First-principles data

Q: What does PET-OMAD-S (machine-learned potential) give for PbGe2Si5 (#25)?
A: The volume is 22.7 Å³ per atom.

Q: What does DFT-PBEsol give for enargite-type Cu3PSe4?
A: The bulk modulus is 75 GPa.

Task: estimate the HISS result for Sr2FeNbO6 (#12) (+2.4% uniaxial strain along [010]) (remark: not the ground state).
Answer: largest spin moment on one atom 4.242 μB, energy relative to the unstrained cell 5.696 meV/atom and uniaxial stress, positive in tension 6.168 GPa

Task: estimate the MACE-MPA-0 (machine-learned potential) result for V4GaGeC2 (P-6m2).
Answer: volume 11.9 Å³ per atom

Task: estimate the DD-r²SCANH result for cuprite (Cu2O) (+4.5% shear strain between [110] and [001]).
Answer: calculated band gap 1.75 eV
Measurements on unstrained Cu2O (Pn-3m) find a band gap of 2.1 eV (298 K).

Q: What does GFN1-xTB (tight binding) give for ordered In0.25Al0.75P (#38) (+1% biaxial strain in the (100) plane)?
A: The volume is 23.0 Å³ per atom.

Task: estimate the HSE06+D3 result for HfTiSnS6 (R-3) (+1.5% uniaxial strain along [11-20]).
Answer: lattice constant a 6.181 Å, lattice constant c 36.07 Å, density 4.446 g/cm³, mean distance to the nearest neighbour 2.489 Å, shortest distance from S to its first shell of neighbours 2.427 Å and longest distance from S to its first shell of neighbours 2.580 Å

Task: estimate the DFT-PBEsol result for CN (#58) (at 4 GPa) (remark: doubtful: the k-points may have missed a band edge, or a crossing of bands).
Answer: mean electron mass 0.98 electron masses